* monoclinic Ba5YO6 (C2/m): r²SCAN formation energy -2.85 eV per atom
* monoclinic Ca5Ge2N6 (C2/c): r²SCAN shear modulus 43 GPa, Young's modulus 112 GPa
* monoclinic Sr2LuBiO6 (P21/c), temperature: 300, mass of: Sr, mass: 138.9: Boltzmann equation in r²SCAN, with Sr's mass set to 138.9 share of the lattice thermal conductivity that is tunnelling between modes at 300 K by the Boltzmann equation in r2SCAN, with one element's mass changed 9.70 %, share of the heat-carrying phonons' scattering that is by four-phonon collisions at 300 K by the Boltzmann equation in r2SCAN, with one element's mass changed 9.6 %, free path beyond which half of the heat is carried at 300 K by the Boltzmann equation in r2SCAN, with one element's mass changed 52.5 nm, lattice thermal conductivity along a at 300 K by the Boltzmann equation in r2SCAN, with one element's mass changed 3.66 W/(m K), lattice thermal conductivity along b at 300 K by the Boltzmann equation in r2SCAN, with one element's mass changed 3.78 W/(m K), lattice thermal conductivity along c at 300 K by the Boltzmann equation in r2SCAN, with one element's mass changed 3.81 W/(m K)
* CaS (F-43m): r²SCAN shear modulus 8 GPa, Young's modulus 21 GPa
* NaGaTeO5 (C2/c), gap: HSE06, wavelength: 589, thickness: 500: r²SCAN theoretical Kane energy of the transition across the least direct gap 0.00 eV
* Ba8In8O19 (Cm), (010) surface: r²SCAN surface energy 0.93 J/m²
* orthorhombic K2CuP (Cmcm): r²SCAN electronic permittivity by r2SCAN 5.71
* BaPd2Ga (Pmmn): phonons alone in r²SCAN, at 300 K mean free path of electrons at 300 K in r2SCAN, with any correction for spin-orbit coupling 12.1 nm, phonon-limited resistivity at 300 K 17.04 μΩ cm
* hexagonal Nb2Mn3Al(21-30) surface (P63/mmc): r²SCAN surface energy 2.32 J/m²
* Ru2B3 (P63/mmc): r²SCAN theoretical band gap 0.00 eV
* rhombohedral strontium nitride iodide (R-3m): r²SCAN+rVV10 bulk modulus 48 GPa
* Cs3ErTe3 (C2/m): a thermal average over PBEsol's bands (fitted to HSE06's) holes' conductivity mass on HSE06's bands 3.269 mₑ